DFT results

Ca-Pd-Pt-Al compound Ca2PdPt3Al4 [P-4m2]
functional: r2SCAN
unscreened free-electron (Drude) plasma energy: 4.55 eV
minimum Drude plasma frequency over polarization directions: 3.69 eV
energy of the lowest plasmon mode: 11.44 eV
negative of the ratio of the real to the imaginary part of the permittivity at 633 nm: 1.1
percentage of solar radiation absorbed by an opaque slab: 29 %
visible light transmittance of a 10 nm film: 37 %

Ti-Ru-Al compound Ti2RuAl [P4/mmm]
functional: r2SCAN
unscreened free-electron (Drude) plasma energy: 3.04 eV
minimum Drude plasma frequency over polarization directions: 2.33 eV
energy of the lowest plasmon mode: 15.97 eV
percentage of solar radiation absorbed by an opaque slab: 43 %
visible light transmittance of a 10 nm film: 17 %
bandwidth of hyperbolic dispersion: 0.00 eV

Y2Ni2Zn15 [R-3m]
functional: r2SCAN
unscreened free-electron (Drude) plasma energy: 3.89 eV
minimum Drude plasma frequency over polarization directions: 3.44 eV
energy of the lowest plasmon mode: 13.31 eV
negative of the ratio of the real to the imaginary part of the permittivity at 633 nm: 0.40
percentage of solar radiation absorbed by an opaque slab: 34 %
visible light transmittance of a 10 nm film: 25 %

lanthanum iridium germanide La3Ir2Ge7 [Cmmm]
functional: r2SCAN
unscreened free-electron (Drude) plasma energy: 3.52 eV
minimum Drude plasma frequency over polarization directions: 2.27 eV
energy of the lowest plasmon mode: 15.40 eV
percentage of solar radiation absorbed by an opaque slab: 44 %
visible light transmittance of a 10 nm film: 20 %
bandwidth of hyperbolic dispersion: 0.00 eV